First-principles data

calcium arsenide Ca3As4 (Fdd2, orthorhombic) by r²SCAN+rVV10 => bulk modulus 49 GPa
Ba-Pd-Ag-In compound BaPdAg2In4 (R-3m, rhombohedral) by r2SCAN meta-GGA => bulk modulus 55 GPa
type-II clathrate elemental silicon by r2SCAN meta-GGA => bulk modulus 83 GPa [measured: Si (diamond, Fd-3m): bulk modulus 98 GPa]
Y4GeSeS2 (P2/m) by r2SCAN meta-GGA => bulk modulus 84 GPa
V-Ni-Rh compound V2NiRh (P4/mmm, tetragonal) by r2SCAN meta-GGA => bulk modulus 239 GPa
Hf2TiRu3 (P4/mmm) by r2SCAN meta-GGA => bulk modulus 214 GPa
Y-Cu-In compound Y3Cu2In9 (Immm, orthorhombic) by r2SCAN meta-GGA => bulk modulus 67 GPa
Y2GeSe (R-3m, rhombohedral) by r²SCAN+rVV10 => bulk modulus 72 GPa